| Compound | Space group | Theory | Result |
|---|---|---|---|
| calcium indium rhodium oxide (Ca2InRhO6) | #14 | r²SCAN | compression modulus 157 GPa |
| CuAlGe2S6 | #15 | r²SCAN | me* 0.76 mₑ |
| C14H13NO7 | #4 | r2SCAN+rVV10 | hole eff. mass (b direction) 7.2 mₑ |
| silver indium gallium telluride (Ag2InGaTe4) | #82 | GW (G0W0@r2SCAN) | QP renormalization factor Z_VBM 0.75; Z factor at the conduction band edge 0.77 |
| Pb2(BO3)F | P63/m | HSE | computed direct band gap 4.43 eV; computed band gap with SOC 4.22 eV; computed spin-orbit-corrected direct band-gap energy 4.22 eV |
| zirconium manganese boride (ZrMn3B2) | #191 | r²SCAN | DOS at EF 0.42 per eV per atom |
| LiAl2Br8 | C2/m | r2SCAN+rVV10 | cell volume per atom 29.7 Å³/atom |
| cesium silver mercury fluoride (CsAg2Hg2F7) | #139 | r²SCAN | number of 2p electrons per fluorine atom in filled states 5.7; F 2p-band center vs. EF (occupied states) -3.99 eV |
| potassium zinc oxide (K2ZnO2) | #72 | HSE | computed band-gap energy 3.71 eV |
| bismuth scandium sulfide (BiSc3S6) | #11 | r2SCAN shifted to the HSE06 gap + SOC | computed absorption onset relative to the band gap 0.11 eV; direct-transition absorption onset at α = 10 × 10⁴ cm⁻¹ 2.66 eV; coefficient of direct absorption for 589 nm light 0.00 per μm; ideal solar cell efficiency for a 0.5 μm thick absorber with direct absorption only 16.2 % |
| Ca2Al | I4/mmm | r²SCAN | imaginary dielectric function ε2 (interband only) at 0.5 eV 29; imaginary dielectric function ε2 (interband only) at 0.75 eV 36; imaginary dielectric function ε2 (interband only) at 1 eV 33; imaginary dielectric function ε2 (interband only) at 1.25 eV 20; imaginary dielectric function ε2 (interband only) at 1.5 eV 13; imaginary dielectric function ε2 (interband only) at 2 eV 8.2 |
| Rb2ThBr4Cl2 | #12 | r2SCAN+rVV10 | average partial charge on rubidium by Bader partitioning 0.88 e; average partial charge on thorium by Bader partitioning 2.48 e; average partial charge on bromine by Bader partitioning -0.70 e; average partial charge on chlorine by Bader partitioning -0.72 e |